Calculated properties

Calculations on triclinic WSi<sub>5</sub>C<sub>5</sub>N (P1, No. 1) (dopants far apart) with r2SCAN (remark: doubtful: the cell, or its vacuum, may be too small for this result) yield a pair binding energy (negative = bound) of -0.091 eV.
Calculations on Sc on the Bi site in tetradymite-type Bi<sub>2</sub>Te<sub>2</sub>Se (R-3m, No. 166) (1-in-14 replacement) with HSE06 yield a calculated width of the largest electronic gap close to E<sub>F</sub> of 1.060 eV and a calculated occupied-unoccupied gap of 1.060 eV. As measured, Bi2Te2Se (R-3m) has a band gap of 0.3 eV (n-type).